r2SCAN+rVV10 predicts that the band of the bend of OH bonded to Si (mixed with the Si-O stretch of OH bonded to Si; motion of the slab's own bonds; 2 modes per cell) at the reacting site before the step Mo(CO)6 → Mo(CO)5* + CO on α-cristobalite SiO2(101) surface with 4.9 single silanol groups per nm² (1.6 nm² cell) has a share of the named motion in the band of 62 %.